Calculated properties

monoclinic AgCdInS₃ in Cm, monoclinic, element: Cd / DFT-PBEsol / average ¹¹³Cd NMR shielding σ_iso 3030 ppm / spread of ¹¹³Cd σ_iso over crystallographic sites 0 ppm